DFT results

* CrLiP₂O₇ (space group P2₁): r²SCAN+U formation energy -2.5 eV/atom
* Pb4SnTeS4 (space group R3m): HSE06 frequency of the highest optical mode at Γ calculated with the HSE06 hybrid functional, neglecting LO–TO splitting 233 cm^-1, HSE06 IIR of the most intense line 6336 km/mol per formula unit, total IR intensity per unit volume (HSE06) 38.16 km/mol per Å³, HSE06-calculated ratio of the strongest infrared line's strength to the summed strength of all lines 60 %
* Sc2(CN2)3 (space group R-3c): r²SCAN mass density 2.35 g/cm³, energy above the lowest-energy combination of other phases -66 meV/atom, cohesive energy (E_coh) 6.29 eV/atom
* Sn₃CuBa₂ (space group Fmmm), (111) facet: r²SCAN specific surface energy 0.6 J m-2
* Al₆MoTi (space group P4/mmm): r²SCAN formation energy -0.4 eV/atom
* Al₂MgS₄ (space group Fd-3m): r²SCAN lattice contribution to the thermal conductivity along a at 300 K (Boltzmann transport, r2SCAN functional) 10.59 W/(m·K), b-axis lattice thermal conductivity at 300 K from the Boltzmann transport equation with r2SCAN 10.59 W/(m·K), κph ∥ c (300 K, BTE, r2SCAN) 10.59 W/(m·K), cutoff MFP giving half of the total lattice thermal conductivity at 300 K by the BTE with the r2SCAN meta-GGA 70.4 nm, isotopically pure average lattice thermal conductivity at 300 K (r2SCAN, BTE) 10.67 W/(m·K), r2SCAN BTE 4ph share of heat-carrying phonon scattering at T = 300 K 4.0 %
* ZrTi2Ni (space group Cmcm): phonons alone in r²SCAN, at 300 K mean free path of conduction electrons at 300 K with the r2SCAN meta-GGA 4.3 nm
* MgCu₂SiS₄ (space group Pmn2₁): Boltzmann equation in r²SCAN+rVV10 relative coherence contribution to the lattice thermal conductivity at 300 K (BTE, r2SCAN) 3.00 %, ratio of maximum to minimum directional lattice thermal conductivity at 300 K from the Boltzmann transport equation with the r2SCAN functional 1.32, minimum over directions of the lattice thermal conductivity κl at 300 K from r2SCAN Boltzmann transport 4.22 W/(m·K), r2SCAN BTE mode-averaged phonon linewidth normalized by frequency at 300 K 2.50 %, lattice thermal conductivity (κxx + κyy + κzz)/3 at 300 K (r2SCAN, BTE) 4.97 W/(m·K)
* InNaK₂Sb₂ (space group Cmce): MPB, on r²SCAN+rVV10 with the gap of HSE06 minimum wavelength for anomalous GVD in a waveguide 1193 nm
* TaWMo (space group Fmm2): r²SCAN shear elastic modulus 106 GPa, elastic modulus (E) 280 GPa
* In₅CuS₈ (space group C2): r²SCAN+rVV10 K0 38 GPa
* V₄MgO₁₀ (space group P-1): HSE06 (remark: without scattering by spins) 300 K lattice thermal conductivity (LTC) along a from the Peierls–Boltzmann equation using HSE06 5.95 W/(m·K), phononic thermal conductivity κph parallel to the crystallographic b axis at 300 K from the BTE at the HSE06 level 7.45 W/(m·K), HSE06 κph(300 K) along the crystallographic c axis from the Peierls–Boltzmann equation 7.51 W/(m·K), average lattice thermal conductivity without isotope scattering at 300 K from the Boltzmann transport equation using HSE06 7.00 W/(m·K), maximum directional lattice thermal conductivity κ_lat at T = 300 K (BTE with HSE06 force constants) 8.19 W/(m·K)